{"formula": "BaSb2O6", "sg": "P-31m", "xc": "r²SCAN", "electron effective mass for density of states calculations [m_e]": 0.45, "effective density of states in the conduction band at 300 K [cm⁻³]": 7.5e+18, "energy difference between the first and second conduction bands [eV]": 2.71, "hole effective mass mh* [m_e]": 4.3, "density of states effective mass of holes [m_e]": 16, "effective density of states at the valence band edge at 300 K [cm⁻³]": 1.5e+21}
{"formula": "C10H8I3N2Sb", "sg": "No. 2", "xc": "r2SCAN+rVV10", "B/G": 2.17, "longitudinal speed of sound [km/s]": 2.88, "sound velocity vT (shear mode) [km/s]": 1.54, "mean sound velocity vm [km/s]": 1.72, "Debye characteristic temperature [K]": 207, "minimum lattice thermal conductivity κ_min [W m-1 K-1]": 0.54}